| Formula | Symmetry | System | Theory | Remark | Result | expt. |
|---|---|---|---|---|---|---|
| B2 muriate of potash (1 1 0) surface | - | 10.6 Å film | DFT-LDA | - | ionization potential 5.79 eV | KCl (Fm-3m): ionisation energy = 8.72 eV (photoelectric threshold) |
| ordered TiSTe0.25Se0.75 | P3m1 | 2D sheet, 1 layer | PBE+D3(BJ) | - | work function Φ 5.36 eV | - |
| InMg4Sb | R-3m | Ge substitutional on Sb (Ge(Sb)), 1 in 4 | rSCAN | - | DOS near EF (about ±0.4 eV) 0.181 states/eV per atom | - |
| GaAlS3 | C2/m | (001) surface, 6.8 Å film | PBE+D3 | doubtful: it includes the strain energy of another functional's geometry | E_surf 0.76 J/m² | - |